Compound  Space group  System  Theory  Remark  Result
Ag2HgSiO4  #121  -  PBEsol  -  formation energy -1.08 eV atom⁻¹
Nb-Ti-Au compound Nb2TiAu2  #139  -  MACE-MPA-0 (machine-learned potential)  -  bulk modulus B 185 GPa
strontium bismuth oxide (SrBi2O4)  #166  +3% [11-20] uniaxial strain  CHGNet 0.3.0+D3(BJ) (machine-learned potential)  -  V/N 18.5 Å³/atom
Al3As2N  #36  -  r2SCAN+rVV10  -  ΔE_mix vs. P63mc AlN and P63mc AlAs 146.8 meV atom⁻¹
Ba2MgS2Br2  I4/mmm  +1% biaxial strain in the (100) plane  PET-OMat-S (machine-learned potential)  -  E_strain 1.222 meV atom⁻¹; avg. in-plane stress (+ = tension) 0.641 GPa
cesium lithium osmium oxide (CsLiOsO4)  #82  -  PBEsol  -  calculated Eg (direct) 1.074 eV
tin bismuth telluride (Sn2Bi2Te5)  #8  -  r2SCAN  without LO-TO splitting  highest optical phonon frequency at Γ 130 cm^-1
La-Zn-In compound La3ZnIn2  #123  -  r2SCAN  -  a-axis length 3.846 angstrom; lattice constant c 11.94 angstrom; theoretical density 6.691 g/cm³; avg. NN distance rNN 3.339 angstrom; average bond length from Zn to its 8 closest atoms 3.245 angstrom
Au-Cu-In compound AuCu2In  #119  -  PET-OMat-S (machine-learned potential)  without LO-TO splitting  highest optical phonon frequency at Γ 169 cm^-1
lithium barium strontium antimonide (Li2BaSrSb2)  #164  -  PBEsol  -  ΘD (elastic) 255.7 K
SrSiO3  #148  -  LC-ωPBE+SOC  -  calculated Eg (direct) 12.92 eV
V2CPb  #194  in the unit cell of V2CSn  PBEsol  -  calculated bandgap 0.00 eV